Task: estimate the LDA on r2SCAN+rVV10 geometries result for a freestanding HfO₂ membrane with (010) faces and 6 cation layers, derived from the polar oIII polymorph (Pca2_1) (polar axis c, 2×1 cell, bare, doped with 2 La for Hf and 1 O vacancy per 53 Å² cell, dopants in the second cation layer at the face with the higher vacuum level before doping) (remark: not checked against measurements).
Answer: dopant solution energy (source: hexagonal La₂O₃, sink: monoclinic HfO₂) -0.536 eV per La and change in the vacuum-level step ΔE_vac due to doping (high-E_vac minus low-E_vac surface, labeled before doping) -0.41 eV